monoclinic (P21/c) HfO2 with Sn on 6.25% of the cation sites, clamped to the polar phase's (001) plane at -2% biaxial strain, in its own lowest orientation, one quasi-random Hf30Sn2O64 cell; r2SCAN+rVV10 (remark: not checked against measurements); shortest lattice parameter of the pseudocubic cell 4.915 Å; intermediate pseudo-cubic cell parameter 5.130 Å; longest edge of the pseudocubic cell 5.334 Å
dipolar dissociation (DD) channel e⁻ + YH₂(NH₂) → [NH₂]⁻ + [YH₂]⁺ + e⁻ (gas phase); ωB97M-V//ωB97X-D3(BJ) (remark: not checked against measurements); thermodynamic threshold (T = 0 K) 9.89 eV
V₂GaC MAX phase; TASK (remark: not checked against measurements); AFS (sum of spin-up and spin-down) 26.0 Å⁻²; Fermi velocity averaged over the Fermi surface 4.03 ×10⁵ m/s; DOS at EF 0.560 states/(eV atom)
dissociation of aqueous [MoO₂(C₂H₄NO₂)(C₂H₅NO₂)(OH)] into H⁺ and [MoO₃(C₂H₄NO₂)(C₂H₅NO₂)]⁻, ligand, in any protonation state: glycinate; r2SCAN-D4/SMD//B3LYP-D4 with no outer waters and a literature proton hydration energy (remark: the same calculation in ωB97M-V/SMD missed its lab check; the method's mean absolute error on like measurements is 4.0 log units); acid dissociation constant (pKa) at 25 °C 6.4
clean Ru(0001), reaction [C4H7O2]* + HfCp(NMe2)3 → NMe2* + [C4H7O2]Hf(C5H5)(NMe2)2* (HfCp(NMe2)3 = (cyclopentadienyl)tris(dimethylamido)hafnium) at a full inhibitor layer of butanoic acid (bound by nPrCOOH → C4H7O2* + ½ H2; 6.3 per nm²), 1.57 nm² slab cell, gas phase at 10 Pa; transition-state theory on optB88-vdW//r2SCAN+rVV10 (remark: not checked against measurements; a surface atom is drawn up, over an unknown barrier; from a constrained structure, not a true saddle; its electronic state is in doubt; with estimated vibrations); common logarithm of the forward reaction rate coefficient (per second, from the adsorbed state) at 250 °C -106.4
hexagonal gallium mononitride, Au_Ga defect, total spin moment of 3 μB in the +1 charge state and 2 μB in the 0 charge state; DD-r2SCAN; configuration coordinate displacement ΔQ for the +1/0 transition 2.79 amu^½ Å; maximum ionic displacement between the +1 and 0 charge states 0.17 Å
Hf(NH3)CpCl2 adsorbed on Hf/N-terminated HfN(100); RPBE//rev-vdW-DF2 (remark: the same calculation in rev-vdW-DF2 missed its lab check; the program warned about an electronic state; some starts fell apart, so it may be short-lived); E_f [Hf(s)/CH₄(g)/HCl(g)/NH₃(g)/H₂(g) references] 2.01 eV
anatase TiO₂ supercell of 16 formula units containing 4 Ta substituted for Ti and 1 Ti vacancy, space group C2, fully optimized lattice, most stable atomic arrangement found, axes referred to ideal anatase with a ≤ b; DFT-PBEsol (remark: not checked against measurements; functionals disagree on whether it's polar; includes local shifts around the defects); mean Ti polar displacement ⟨ua⟩ 0.002 Å; mean Ti polar displacement along the b axis 0.002 Å; average Ti polar off-centering along c 0.000 Å; ionic contribution to the polarization based on formal charges 0.9 μC/cm²
rutile-phase TiO₂ containing 1 Gd and 1 Ta in place of Ti atoms per 8 formula units, most stable configuration found, fully relaxed cell, P1 symmetry, parent rutile axes a ≤ b, monodomain response at 0 K and fixed strain; r2SCAN+rVV10 with PBEsol's Born charges and ε∞ (remark: this method missed its lab check; the cell is polar, so this may be a frozen ferroelectric's response; undoped rutile TiO2 comes out much too soft); directionally averaged static relative permittivity εr 101; static dielectric constant ε0 in the a direction 91.5; static dielectric constant along b 118; c-axis static κ 92.7
shorted metal-ferroelectric-metal structure of Pca2_1 Hf₀.₅Zr₀.₅O₂(111) with Ru(0001) as top and bottom electrodes, 6 cation layers, ordered alloy, hcp Ru strained to match the film, abrupt interfaces, single domain, P referenced to cubic fluorite, 1/4 extra O per outermost cation at the top interface, P pointing toward that interface; r2SCAN+rVV10 (remark: the same calculation in HSE06 missed its lab check); electron barrier Φe at the interface with negative bound polarization charge 1.83 eV; electron Schottky barrier height with polarization pointing toward the interface 1.97 eV; Φp (P pointing away from the interface) 2.76 eV; φBp at the interface where P points from the film into the electrode 2.63 eV
B3-type AlN with cation-site occupancies of 12.5% Be and 12.5% Si, 0 GPa, Al₃₆Be₆Si₆N₄₈ quasirandom supercell, single configuration; r2SCAN+rVV10; mean Bader charge on Al atoms 2.49 e; mean Bader charge on Si atoms 3.14 e; mean Bader charge on Be atoms 1.73 e; mean Bader charge on N atoms -2.48 e
amorphous Si₃N₄ surface with 4.3 NH₂ and 4.3 NH groups per nm², Cl atom (bonded to Al; accepting 2 H bonds from N) of intact adsorbed AlMe2Cl, surface coverage 0.86 nm⁻²; HSE06 ΔSCF on r2SCAN+rVV10 geometries (remark: not checked against measurements; one small patch, and a learned potential made the glass; the surface is metastable, as it has a lower form); core-level Cl 2p3/2 binding-energy shift (relative to Cl bonded to Al in gaseous AlMe2Cl) -2.63 eV
Ta3Ge (I-4), r2SCAN structure; PBEsol + Boltzmann transport with a constant mean free path (remark: the same calculation in r2SCAN missed its lab check); low-field ordinary Hall constant at 295 K for a field applied along the a direction (positive if hole-like) 9.13 ×10⁻¹⁰ m³/C; ordinary Hall coefficient R0 in the low-field limit (T = 295 K, H ∥ c, negative for electrons) 12.4 ×10⁻¹⁰ m³/C; low-field ordinary Hall constant at 295 K, averaged over field directions (positive if hole-like) 10.2 ×10⁻¹⁰ m³/C
an intermediate of the gas-phase protolysis Mo(CH2CHCH2)Cp(CO)2 + HCl → MoCpCl(CO)2 + CH3CHCH2, singlet, whose only reacting bonds are the old Mo-C and the new H-C; ωB97X-D3(BJ); Mo-C internuclear distance for the bond broken in going from reactants to products 2.16 Å; Mayer bond index of the Mo-C bond that the reaction cleaves 1.64; H-Cl internuclear distance for the bond broken in going from reactants to products 2.13 Å; Mayer bond index of the H-Cl bond that the reaction cleaves 0.23; molybdenum–chlorine distance for the bond that the reaction forms 3.57 Å; Mayer bond order of the Mo–Cl bond formed in the reaction 0.15
loss of one H from SiHOC(CF₃)(CHC(CF₃)(O))* to form SiOC(CF₃)(CHC(CF₃)(O))* and H* on iridium (211); optB88-vdW//rev-vdW-DF2 (remark: not checked against measurements); reaction energy E_rxn, non-interacting separate adsorbates -1.11 eV
cubic magnesium monoxide (MgO) (#225), Liᵢ defect, defect charge of +1; DFT-PBEsol; Li–O distance to the 4 nearest O neighbors 1.78 Å; stretching force constant between lithium and each of its 4 nearest oxygen atoms 5.4 eV/Å²; Li–Mg distance to the 4 nearest Mg neighbors 2.07 Å; stretching force constant between lithium and each of its 4 nearest magnesium atoms 5.7 eV/Å²
cubic titanium(III) nitride (TiN) (#225), A step, running along a close-packed direction and exposing a square microfacet, on N-terminated (111) terraces, unreconstructed single-layer step, vicinal (223) surface, terrace width 12.0 Å, second most stable edge termination in PBEsol at mid-range chemical potentials, lowest-coordinated atom Ti (CN 3), deficit of 1.3 N atoms per period relative to bulk and terraces, for the Ti atom with CN 5 (cutoff 2.53 Å); DFT-PBEsol; outward relaxation perpendicular to the vicinal surface relative to the bulk-terminated position 0.05 Å; average change from bulk in the lengths of bonds to neighboring atoms -2.5 %; centre of gravity of the occupied d states referenced to the Fermi energy -3.30 eV
free-standing (101) slab of polar orthorhombic (Pca21) Hf₀.₅Zr₀.₅O₂ with 8 cation layers, polar c axis, alternating Hf/Zr planes, F⁻ and H⁺ added to the positive and negative faces respectively, 1 of each per 37 Å² surface cell; r2SCAN+rVV10 (remark: not checked against measurements); average bond length of 2-fold coordinated F at the positive polar surface 2.25 Å; average Bader charge on F atoms bonded to 2 cations at the positively polarized surface -0.77 e; average bond length of 2-fold coordinated O at the positive polar surface 2.02 Å; average Bader charge on O atoms bonded to 2 cations at the positively polarized surface -1.27 e; average bond length of 3-fold coordinated O at the positive polar surface 2.16 Å; average Bader charge on O atoms bonded to 3 cations at the positively polarized surface -1.32 e
elementary step SiCl₂F* → SiClF* + Cl* on the Ru/Si-terminated (110) surface of RuSi in the CsCl structure type; RPBE//rev-vdW-DF2 (remark: not checked against measurements); reaction energy E_rxn, non-interacting separate adsorbates 0.48 eV
dissociation of adsorbed SiF₄ into adsorbed SiF₃ and F on Si-precovered Mo(321) (16.2 Si atoms per nm²), slab area 1.11 × 10⁻¹⁴ cm² per cell; rev-vdW-DF2 (remark: this method missed its lab check on clean surfaces' barriers); barrier height from the adsorbed reactant to the transition state 1.13 eV; transition-state energy relative to the gas-phase reactant 0.89 eV
gas-phase reaction CoBr2 + H2 → CoHBr + HBr; transition-state theory on PBE0-D3(BJ) (remark: not checked against measurements; the saddle lies below the separated products; oxidative addition wasn't searched); decadic logarithm of the rate per molecule (s⁻¹) at T = 200 °C with 100 Pa of the co-reactant -8.9; decadic logarithm of the rate per molecule (s⁻¹) at T = 300 °C with 100 Pa of the co-reactant -6.3; decadic logarithm of the rate per molecule (s⁻¹) at T = 400 °C with 100 Pa of the co-reactant -4.4
a-In–Ga–Zn–O with cation ratio In:Ga:Zn = 3:1:2, H atom (neighbours Zn at 1.74 Å (which has 4 O), In at 1.87 Å (5 O), In at 2.37 Å (5 O); nearest O at 2.60 and 2.63 Å) at an O vacancy holding one H (charge 0; as H on metal; the missing O was bonded to 2 In, 1 Ga and 1 Zn; nearest metals Zn at 1.9 Å, Ga at 2.0 Å, In at 2.1 Å, In at 2.2 Å and Ga at 3.7 Å); DFT-r2SCAN (remark: not checked against measurements; a learned potential made the glass; it may ionize in a larger cell; this form is never the stable one in HSE06); ¹H Fermi contact hyperfine coupling 65.2 MHz; ¹H hyperfine coupling tensor principal component (smallest in magnitude) 59.7 MHz; intermediate-magnitude principal value of the ¹H hyperfine tensor 61.3 MHz; ¹H hyperfine interaction along the principal axis of strongest coupling 74.6 MHz
Al/F co-substituted polar orthorhombic Hf₀.₅Zr₀.₅O₂, Al at 3.12% of the cation sublattice and F at 1.56% of the anion sublattice, no applied stress, Zr₁₆Hf₁₅AlO₆₃F quasirandom supercell (one configuration), homogeneous reversal via polar-spacer layer interchange; DFT-r2SCAN (remark: not checked against measurements); E_reversed − E_initial (dopants fixed in place) 14.5 meV per formula unit; spontaneous polarization Ps (half the switched charge along c) 47.4 μC/cm²
a free-standing (101) film of 6 cation layers cut from tetragonal (P42/nmc) ZrO2, indexed on a 3.6 × 3.6 × 5.2 Å cell, bare, doped with 2 Gd for Zr and 1 O vacancy per 45 Å² cell, dopants in the second cation layer; r2SCAN on r2SCAN+rVV10 geometries (remark: the same calculation in r2SCAN+rVV10 missed its lab check; the doped film is only metastable with the dopants in the middle); energy of segregation from the middle of the film (negative if exothermic) -0.437 eV per Gd